formula & case & functional & remark & result \\
\hline
gaseous Ru(acac)⁻ & quintet, anion of: (acetylacetonato)ruthenium & r2SCAN-D4//ωB97X-D3(BJ) & the singlet is spin-contaminated, so the true gap may differ much & E_el(S = 0) − E_el(S = 2) 0.29 eV \\
gaseous Cr(CO)3 & name: tricarbonylchromium & ωB97M-V//ωB97X-D3(BJ) & a ground state's spin is unsure & E_el(S = 0) − E_el(S = 2) 0.16 eV; triplet–quintet electronic energy gap, E(triplet) − E(quintet) 0.47 eV \\
gaseous RuH2F⁺ & quintet, rearranged, cation of: fluorodihydridoruthenium & B2GP-PLYP-D3(BJ)//ωB97X-D3(BJ) & the singlet is spin-contaminated, so the true gap may differ much & E_el(S = 0) − E_el(S = 2) 0.78 eV \\
gaseous Co(acac)2⁺ & quintet, cation of: bis(acetylacetonato)cobalt & r2SCAN-D4//ωB97X-D3(BJ) & - & E_el(S = 0) − E_el(S = 2) 0.33 eV \\
gaseous RuH⁺ & quintet, cation of: ruthenium monohydride & B2GP-PLYP-D3(BJ)//ωB97X-D3(BJ) & the singlet is spin-contaminated, so the true gap may differ much; a ground state's spin is unsure & E_el(S = 0) − E_el(S = 2) 0.51 eV \\
gaseous Ru(NH2)⁺ & quintet, cation of: amidoruthenium & PBE0-D3(BJ)//ωB97X-D3(BJ) & the singlet is spin-contaminated, so the true gap may differ much & E_el(S = 0) − E_el(S = 2) 0.54 eV \\
gaseous Nb(OEt) & name: ethoxoniobium & ωB97M-V//ωB97X-D3(BJ) & the singlet is spin-contaminated, so the true gap may differ much & E_el(S = 0) − E_el(S = 2) 0.61 eV \\
gaseous CoO2⁻ & quintet, anion of: cobalt dioxide & r2SCAN-D4//ωB97X-D3(BJ) & the singlet is spin-contaminated, so the true gap may differ much & E_el(S = 0) − E_el(S = 2) 0.02 eV \\
gaseous IrClBr⁺ & quintet, cation of: bromochloroiridium & ωB97M-V//ωB97X-D3(BJ) & the singlet is spin-contaminated, so the true gap may differ much; a ground state's spin is unsure & E_el(S = 0) − E_el(S = 2) 0.34 eV \\
gaseous Mo(EtCp)H2⁻ & quintet, anion of: (ethylcyclopentadienyl)dihydridomolybdenum & B2GP-PLYP-D3(BJ)//ωB97X-D3(BJ) & the singlet is spin-contaminated, so the true gap may differ much; a ground state's spin is unsure & E_el(S = 0) − E_el(S = 2) 0.19 eV \\
gaseous RhS⁺ & quintet, cation of: rhodium monosulfide & PBE0-D3(BJ)//ωB97X-D3(BJ) & the singlet is spin-contaminated, so the true gap may differ much & E_el(S = 0) − E_el(S = 2) 0.45 eV \\
gaseous RuF4 & name: ruthenium tetrafluoride & ωB97M-V//ωB97X-D3(BJ) & - & E_el(S = 0) − E_el(S = 2) 0.40 eV; triplet–quintet electronic energy gap, E(triplet) − E(quintet) 0.45 eV \\